Ba2Al4Ge3Si in P-4m2
functional: DFT-r2SCAN
occupation n_5p per Ba atom: 5.9
DOS-weighted average of E − E_F over occupied Ba 5p states: -14.19 eV
occupation n_3p per Al atom: 2.1
DOS-weighted average of E − E_F over occupied Al 3p states: -4.48 eV
occupation n_4s per Ge atom: 1.4
DOS-weighted average of E − E_F over occupied Ge 4s states: -9.02 eV

CuWO3F2 in P21/m
functional: DFT-HSE06
computed smallest direct band-gap energy E_g,dir: 4.52 eV
computed energy gap including spin-orbit interaction: 4.40 eV

Ta2Ga in I4/mcm
functional: DFT-r2SCAN
bulk modulus: 204 GPa

ScAgGa2 in P4/mmm
functional: DFT-r2SCAN
Im ε_inter at ħω = 3 eV: 12
Im ε_inter at ħω = 5 eV: 7.9